Task: estimate the r2SCAN meta-GGA result for an ordered alloy with Te on 1 of 16 Si sites in Si (space group Fd-3m) (F-43m Si₁₅Te cell, zero net charge, (111)[11-2] shear deformation with all other strains free to relax).
Answer: true shear stress (at 17.5% shear strain) 3.84 GPa, true shear stress (at 21% shear strain) 4.49 GPa, true shear stress (at 24.5% shear strain) 5.24 GPa, true shear stress (at 28% shear strain) 6.04 GPa, true shear stress (at 31.5% shear strain) 6.74 GPa and true shear stress (at 35% shear strain) 7.17 GPa

Task: estimate the r2SCAN meta-GGA result for an ordered alloy with Ga on 1 of 4 Al sites in AlN (space group P6₃mc) (wurtzite phase, neutral P3m1 Al₃GaN₄ cell with complete (0001) layers of Ga, sheared on the (10-10) plane in the [-12-10] direction, remaining stresses relaxed to zero).
Answer: true shear stress (at 1.4% shear strain) 1.83 GPa, true shear stress (at 3.5% shear strain) 4.52 GPa, true shear stress (at 7% shear strain) 8.78 GPa, true shear stress (at 10.5% shear strain) 12.6 GPa, true shear stress (at 14% shear strain) 15.8 GPa and true shear stress (at 17.5% shear strain) 18.2 GPa